{"formula": "Dy₀.₈Al₀.₂O₁.₅/gallium nitride stack", "xc": "dielectric-dependent PBE0", "remark": "a learned potential made the glass; 4f levels left out", "calculated insulator gap [eV]": 5.734}
{"formula": "scandium oxide/indium arsenide stack", "xc": "dielectric-dependent PBE0", "remark": "a learned potential made the glass; this method failed its lab check", "calculated insulator gap [eV]": 5.777}